Calculated properties

[r2SCAN+rVV10] AlGeSe (R3̄m): electron density of states mass = 1.7 m_e, effective density of conduction states at 300 K = 5.8e+19 per cm³, distance to the next conduction band = 0.21 eV, hole mass = 0.41 m_e, hole density of states mass = 1.6 m_e, effective density of valence states at 300 K = 5.1e+19 per cm³